Au1 Ga1 Se2 (P3m1, No. 156) by optB88-vdW → density of electronic states g(E) within roughly 0.2 eV on either side of the Fermi level 0.302 states/eV per atom
Ca2CuO2Br2, sheet, +0.8% biaxial strain in its plane by r2SCAN → density of electronic states g(E) within roughly 0.2 eV on either side of the Fermi level 0.121 states/eV per atom, strain-induced change in total energy 1.516 meV/atom, mean in-plane stress (σ_xx + σ_yy)/2 (negative in compression) 1.413 N/m
Pb1 Se5 Zn4 (I4/mmm, No. 139), at p = 4.5 GPa by PBE (remark: doubtful) → density of electronic states g(E) within roughly 0.2 eV on either side of the Fermi level 0.165 states/eV per atom
ordered Hf0.5Ti0.5N (Pmmn, No. 59), under biaxial strain of +0.75% in the (001) plane by r2SCAN → density of electronic states g(E) within roughly 0.2 eV on either side of the Fermi level 0.366 states/eV per atom
C3 Ge1 Si4 (Amm2, No. 38), -1% axial strain in the [001] direction by r2SCAN → density of electronic states g(E) within roughly 0.2 eV on either side of the Fermi level 0.091 states/eV per atom, strain-induced change in total energy 1.041 meV/atom, uniaxial stress σ (positive in tension) -2.552 GPa
Co1 Fe6 Pt1 (P4/mmm, No. 123), under biaxial strain of -0.5% in the (001) plane by PBEsol → density of electronic states g(E) within roughly 0.2 eV on either side of the Fermi level 0.649 states/eV per atom, near-E_F spin polarization -38.28 %, maximum local spin moment 2.682 μ_B, strain-induced change in total energy 0.372 meV/atom, ⟨σ_∥⟩ (tension positive) -0.980 GPa
Fe1 Se1, two-dimensional crystal, uniaxially strained by +1% along a shortest lattice vector by r2SCAN (remark: doubtful) → density of electronic states g(E) within roughly 0.2 eV on either side of the Fermi level 0.667 states/eV per atom
Zr2CSi (R-3m), at 2 GPa by PBEsol → density of electronic states g(E) within roughly 0.2 eV on either side of the Fermi level 0.333 states/eV per atom
1T-PtSe2 (P-3m1) by PBE+D3(BJ) → density of electronic states g(E) within roughly 0.2 eV on either side of the Fermi level 0.246 states/eV per atom, mean Fermi velocity ⟨v_F⟩ 4.807 10⁵ m/s
TiVN2 (Pmm2) by LDA (VWN) → density of electronic states g(E) within roughly 0.2 eV on either side of the Fermi level 0.791 states/eV per atom, mean Fermi velocity ⟨v_F⟩ 2.134 10⁵ m/s
Ga2 Li2 S1 Se3 (P3m1, No. 156) by optB88-vdW (remark: doubtful) → density of electronic states g(E) within roughly 0.2 eV on either side of the Fermi level 0.159 states/eV per atom
In1 Sb1 (Pmmn, No. 59), -1% axial strain in the [010] direction by PBE → density of electronic states g(E) within roughly 0.2 eV on either side of the Fermi level 0.435 states/eV per atom, mean Fermi velocity ⟨v_F⟩ 10.52 10⁵ m/s, uniaxial stress σ (positive in tension) -0.891 GPa
Co2 Ge1 Pd2 Si3 (Pm, No. 6) by r2SCAN+rVV10 → density of electronic states g(E) within roughly 0.2 eV on either side of the Fermi level 0.307 states/eV per atom
In1 O2 S2 V1 (Cmmm, No. 65) by PBE → density of electronic states g(E) within roughly 0.2 eV on either side of the Fermi level 0.316 states/eV per atom
Mo1 Re1 S4, two-dimensional crystal by PBEsol → density of electronic states g(E) within roughly 0.2 eV on either side of the Fermi level 0.498 states/eV per atom
In1 Ti1 (R-3m, No. 166) by LDA → density of electronic states g(E) within roughly 0.2 eV on either side of the Fermi level 1.136 states/eV per atom, mean Fermi velocity ⟨v_F⟩ 2.597 10⁵ m/s
Ag1 Ir1 (P-6m2, No. 187) by revPBE → density of electronic states g(E) within roughly 0.2 eV on either side of the Fermi level 1.202 states/eV per atom
C1 Si7 (Pm, No. 6), -3% axial strain in the [100] direction by PBE → density of electronic states g(E) within roughly 0.2 eV on either side of the Fermi level 0.085 states/eV per atom, strain-induced change in total energy 12.23 meV/atom, uniaxial stress σ (positive in tension) -7.339 GPa
orthorhombic NiGe by PBE → density of electronic states g(E) within roughly 0.2 eV on either side of the Fermi level 0.300 states/eV per atom
Hf1 N1 (P63mc, No. 186) by PBE → density of electronic states g(E) within roughly 0.2 eV on either side of the Fermi level 0.705 states/eV per atom, mean Fermi velocity ⟨v_F⟩ 4.120 10⁵ m/s
ordered Hf0.8Ti0.2N (I4/mmm, No. 139) by r2SCAN → density of electronic states g(E) within roughly 0.2 eV on either side of the Fermi level 0.336 states/eV per atom
Au1 Cu3 Mg2 (R-3m, No. 166), under biaxial strain of +1.5% in the (0001) plane by LDA → density of electronic states g(E) within roughly 0.2 eV on either side of the Fermi level 0.420 states/eV per atom
L10 TiGa (P4/mmm), -1.2% uniaxial strain along [001] by r2SCAN → density of electronic states g(E) within roughly 0.2 eV on either side of the Fermi level 0.628 states/eV per atom, mean Fermi velocity ⟨v_F⟩ 4.669 10⁵ m/s, strain-induced change in total energy 1.270 meV/atom, uniaxial stress σ (positive in tension) -1.751 GPa
B2 Co3 Er1 (P6/mmm, No. 191) by PBEsol → density of electronic states g(E) within roughly 0.2 eV on either side of the Fermi level 1.530 states/eV per atom, near-E_F spin polarization -64.81 %, maximum local spin moment 2.630 μ_B